Calculated properties

NbW3C4 in Imm2, (100) surface, 4.4 Å film / PBE / ⟨dNN⟩ 2.087 angstrom / film thickness (nucleus to nucleus) 2.870 angstrom / minimum interatomic distance 2.035 angstrom
PbSnO2 in P4mm, no. 99, 2D form, number of layers: 2 / rev-vdW-DF2 / ⟨dNN⟩ 2.278 angstrom / thickness t measured between outermost atomic centres 7.481 angstrom / mean layer spacing 5.091 angstrom
Ta4InTe4Se4 in F-43m, (001) surface, 16.8 Å film / PBE / ⟨dNN⟩ 2.630 angstrom / film thickness (nucleus to nucleus) 14.65 angstrom / minimum interatomic distance 2.476 angstrom
rock-salt RbF (001) in Fm-3m, no. 225, 5.7 Å thick / PBE / ⟨dNN⟩ 2.773 angstrom / film thickness (nucleus to nucleus) 2.862 angstrom / minimum interatomic distance 2.773 angstrom